Task: estimate the HSE result for In2SbAsS6Se2 in P1.
Answer: theoretical E_gap 2.82 eV

Q: What does SevenNet-0+D3(BJ) (machine-learned potential) give for monoclinic ordered PtS₁.₅Se₀.₅ in C2/m (remark: doubtful: it relaxed to a cell whose proportions differ from the given one's by over 8%)?
A: The average volume per atom is 18.6 A^3/atom.

Task: estimate the GGA-PBEsol result for a (101̄0)-oriented surface of hexagonal YRhIn in P6̄2m (6.4 Å film).
Answer: surface energy per unit area 1.43 J/m²

Q: What does r2SCAN+SOC give for a (100)-oriented surface of orthorhombic AgInBi in Immm (4.2 Å film) (remark: doubtful: it includes the strain energy of another functional's geometry)?
A: The surface energy per unit area is 0.48 J/m².

Task: estimate the GGA-PBEsol result for a (101̄0)-oriented surface of hexagonal ScRhAs in P6̄2m (11.4 Å film).
Answer: surface energy per unit area 1.78 J/m²

Q: What does GGA-PBEsol give for the Ge_B defect (site 2 of 2) in beta-NiB₄O₇ (6.25% Ge)?
A: The theoretical E_LUMO − E_HOMO is 0.000 eV.

Task: estimate the HSEsol result for the v_Si× defect in tetragonal VSi₂ in I4/mmm (27-atom cell).
Answer: near-Fermi-level density of states (DOS, window half-width ≈ 0.4 eV) 0.401 states/eV per atom

Task: estimate the HSE result for the Al_Ga defect in orthorhombic BiGaO₃ in Pcca (25% Al).
Answer: theoretical widest gap in the density of states around EF 3.247 eV and theoretical E_LUMO − E_HOMO 3.247 eV

Task: estimate the r²SCAN result for cubic Cs₂NaTiCl₆ in Fm3̄m (remark: doubtful: the run may have ended in a false, metastable or unconverged electronic or spin state).
Answer: near-Fermi-level density of states (DOS, window half-width ≈ 0.2 eV) 0.769 states/eV per atom and spin polarization around the Fermi energy 100 %

Q: What does r²SCAN give for monoclinic Be₂Sn₂PAs₃ in C2?
A: The length of lattice vector a is 12.47 angstrom, the lattice constant b is 5.563 angstrom and the c is 5.560 angstrom.

Task: estimate the r²SCAN result for monoclinic AlGaS₃ in Cc.
Answer: average distance between Ga and its 4 nearest neighbours 2.298 angstrom and average distance between Al and its 4 nearest neighbours 2.270 angstrom

Task: estimate the GGA-PBEsol result for trigonal PdNiIn₃ in P3̄m1.
Answer: average volume per atom 18.5 A^3/atom

Q: What does HSEsol give for Sn substituting for In in Pd4In3 in R-3 (1 in 12)?
A: The near-Fermi-level density of states (DOS, window half-width ≈ 0.4 eV) is 0.263 states/eV per atom.

Q: What does GGA-PBEsol give for rhombohedral Ta₆Nb in R3̄?
A: The near-Fermi-level density of states (DOS, window half-width ≈ 0.2 eV) is 1.356 states/eV per atom, the GH is 65.45 GPa, the E_VRH is 177.4 GPa, the elastic stiffness constant C11 is 291.9 GPa, the elastic stiffness constant C12 is 160.6 GPa and the elastic stiffness constant C13 is 158.0 GPa.

Task: estimate the r²SCAN result for the V_Ba× defect (site 2 of 2) in trigonal Ba₃HfTi₂O₉ in P3̄m1 (30-atom cell) (remark: doubtful: this method may have relaxed the cell to another structure than the given one).
Answer: net spin magnetization integrated over the cell 2 Bohr magnetons and largest local magnetic moment (spin contribution) 0.782 Bohr magnetons

Task: estimate the GGA-PBEsol result for the V_Sc× defect (site 2 of 2) in monoclinic Sc₃InAl₂N₆ in C2/m (36-atom cell, from the pure elements) (remark: doubtful).
Answer: formation energy 9.00 eV

Task: estimate the sX-LDA result for Ga2Al3AsSb4 in Cm.
Answer: theoretical E_gap 0.80 eV

Task: estimate the PET-OMat-S (machine-learned potential) result for a neutral Se vacancy (site 6 of 7) in Ta4MoS3Se7 in R3m (45-atom cell, from the pure elements) (remark: doubtful: it includes the strain energy of another functional's geometry).
Answer: formation energy 3.05 eV

Q: What does MACE-MPA-0 (machine-learned potential) give for the Nb_W defect (6-fold site) in a sheet of WSTe (1 in 12)?
A: The substitutional energy is -1.35 eV.

Q: What does PET-OMat-S (machine-learned potential) give for the Sr_Ba defect in tetragonal BaMgLaRuO₆ in I4̄ (1 in 4) (remark: not the ground state)?
A: The substitutional energy is -0.42 eV.

Task: estimate the MEAM (force field) result for a (010)-oriented surface of monoclinic CoCu₇ in P2₁/m (5.0 Å film).
Answer: surface energy per unit area 1.43 J/m²

Q: What does r2SCAN+SOC give for Sb substituting for Si in A15 Nb3Si in Pm-3n (1 in 8)?
A: The near-Fermi-level density of states (DOS, window half-width ≈ 0.4 eV) is 0.987 states/eV per atom.

Q: What does vdW-DF3-opt1 give for the Zr_Y defect in orthorhombic YRhPtSi₂ in Cmme (1 in 6)?
A: The near-Fermi-level density of states (DOS, window half-width ≈ 0.4 eV) is 0.391 states/eV per atom.

Task: estimate the GGA-PBEsol result for rhombohedral La₄InGa₂ in R3̄m.
Answer: E_f -0.42 eV atom⁻¹